Computed values

When the band of the O-C stretch of CH3 bonded to O (the 2nd highest in wavenumber of 3 such; one mode per cell) at the reacting site before the step O-Hf(OMe)3* + H2O → O-Hf(OH)(OMe)2* + MeOH (earlier: Hf(OMe)4 monomer binds at O-H and loses OMe as MeOH) on α-cristobalite SiO₂(101) slab bearing 4.9 single silanols (≡Si-OH) per square nanometer of surface (1.6 nm² cell) is calculated with rev-vdW-DF2 (remark: not checked against measurements), the IR intensity per cell with the field normal to the surface is 27 km/mol.
We ran PBEsol on the band of the rock of NH2 bonded to Si (3 modes per cell) at the reacting site before the step N-H* + Hf(NMe2)4 → N-Hf(NMe2)3* + HNMe2 on amorphous Si3N4 with 4.3 NH2 and 4.3 NH per nm² (1.2 nm² cell) (remark: not checked against measurements; one small patch, and a learned potential made the glass; rough, from few k-points) and found that its infrared intensity per cell, sum of the two in-plane polarizations is 830 km/mol.
When the band of the Al-O stretch of OH bonded to Al (mixed with the Al-O stretch of O bonded to Al, Ga and Zn; the higher in wavenumber of 2 such; one mode per cell) at the reacting site after the step O-AlMe(OiPr)* + H2O → O-Al(OH)(OiPr)* + CH4 (earlier: AlMe2(OiPr) monomer binds at O-H and loses Me as CH4) on a-InGaZnO₄ terminated by OH at an areal density of 6.9 nm⁻² (1.2 nm² cell) is calculated with r2SCAN+rVV10 (remark: not checked against measurements; one small patch, and a learned potential made the glass; the product may have lower forms), the IR intensity per cell with the field normal to the surface is 120 km/mol.
When the band of the bend of SiH bonded to three Si (4 modes per cell) at the reacting site after the step PH3(g) → PH2* + H* (at two bonded surface atoms (bare Ge and bare Ge)) on otherwise H-terminated Si(110) (1.3 nm² cell) is calculated with r2SCAN+rVV10 (remark: not checked against measurements; the product may have lower forms), the IR intensity per cell with the field normal to the surface is 0.9 km/mol.